First-principles data

Compound, Symmetry, Case, Theory, Remark, Result
InGa2AsSb2, Pm, "neutral As vacancy (next to 4 Ga), 24-atom cell", BEEF-vdW, -, calculated gap between filled and empty levels 0.000 eV
Cu2HgSnTe4, I-42m, -, r2SCAN meta-GGA, -, calculated gap between filled and empty levels 0.000 eV
ZrPdSi, Pnma, "Zn_Si, 12.5% Zn substitution", HSE06 hybrid DFT, -, calculated gap between filled and empty levels 0.000 eV
In5Ga3As3Sb5, Cm, "Si_As (site 1 of 3), 1 out of 6", DFT (PBEsol), doubtful: it relaxed to a cell whose proportions differ from the given one's by over 8%, calculated gap between filled and empty levels 0.000 eV
Ba2RuAlO6, R-3m, "neutral Ru-on-Al antisite (site 2 of 2), 40-atom cell", HSE06 hybrid DFT, not the ground state, calculated gap between filled and empty levels 0.922 eV; net spin moment of the cell 11 μB; largest spin moment on one atom 1.786 μB
chalcopyrite-type ZnGeP2, -, "Br_P, 1 out of 16", HSE06 hybrid DFT, -, calculated gap between filled and empty levels 0.706 eV
MgBeSi2P4, I-4, "In_Si (site 1 of 2), 1 out of 10", DD-r2SCANH, -, calculated gap between filled and empty levels 0.000 eV
wolframite-type GaTaO4, P2/c, "Al substituting for Ta, 1 in 4", HISS, -, calculated gap between filled and empty levels 3.159 eV; net spin moment of the cell 2 μB; largest spin moment on one atom 0.818 μB